DFT results

Within scalar-relativistic r²SCAN, an isolated neutral Ni–Xe atom pair (lowest electronic state found, positive if the Xe end is positive) is found to have a μ(R = 0.7 Å) of -2.61 D, a μ(R = 0.8 Å) of 0.14 D, a μ(R = 0.9 Å) of 1.54 D, a μ(R = 1 Å) of 1.13 D, a μ(R = 1.1 Å) of 0.09 D and a μ(R = 1.2 Å) of -0.81 D. gaseous Rh(SiH3)(CO)2 was studied in ωB97X-D3(BJ), where its dipole moment μ equals 2.26 D. gaseous CrOCl2 (name: dichlorooxochromium) was studied in ωB97M-V without VV10//ωB97X-D3(BJ), where its μ equals 0.57 D. gaseous [AlH2Br]2 was studied in PBE0-D3(BJ), where its electric dipole moment equals 1.37 D, its E_HOMO equals -8.48 eV, its calculated HOMO–LUMO gap equals 7.37 eV, its ZPE equals 84.1 kJ mol⁻¹, its S°(298 K) equals 379 J/(mol K) and its harmonic wavenumber of the strongest infrared band equals 1621 cm^-1.